Simulation summary

Compound & System & Method & Remark & Electron affinity [eV] \\
\hline
HfZrP2Br2 & sheet & PBEsol & doubtful & 4.63 \\
As$_{2}$S$_{3}$ & atomically thin sheet, uniaxially strained in-plane by -1%, normal to a shortest lattice vector & PBEsol+D3 & - & 3.70 \\
Mo$_{2}$SeTe$_{3}$ & atomically thin sheet, uniaxially strained in-plane by -0.5%, normal to a shortest lattice vector & optB88-vdW & doubtful & 3.80 \\
GeSe & atomically thin sheet, biaxially strained in plane by +0.5% & LDA & - & 3.62 \\
HfS$_{2}$ & atomically thin sheet & PBEsol & - & 5.18 \\
MoSe$_{2}$ & atomically thin sheet, uniaxially strained in-plane by -1.2%, normal to a shortest lattice vector & PBEsol & - & 3.76 \\
SnSSe & atomically thin sheet, biaxially strained in plane by +2.4% & PBEsol & doubtful & 5.22 \\
InGaSe2 & sheet & WC & doubtful & 4.56 \\
InCl & atomically thin sheet & PBE & - & 2.46 \\
WMoS4 & sheet & PBEsol & - & 4.01 \\
HfZr2S6 & sheet, +3% uniaxial strain in its plane, at right angles to a shortest lattice vector, other dimensions held & PBE & - & 5.28 \\
PbTiCl$_{3}$I$_{3}$ & atomically thin sheet & PW91 & doubtful & 4.80 \\